First-principles data

PBE gives a (0001)-oriented film of magnesium tin oxide MgSnO$_{3}$ (around 10 angstroms thick, outermost magnesium swapped out for zinc) a mean nearest-neighbour distance of 2.006 angstrom, a thickness between the outermost atoms of 7.487 angstrom and a nearest-neighbor distance between a substituted site and the rest of the film of 1.903 angstrom. r2SCAN predicts that the (100) surface plane of scandium cobalt carbide Sc$_{3}$CoC$_{4}$ (Immm, #71) (slab thickness = 3.4 Å) has a mean nearest-neighbour distance of 1.773 angstrom, a geometric slab thickness excluding atomic radii of 3.517 angstrom and a smallest interatomic separation of 1.381 angstrom.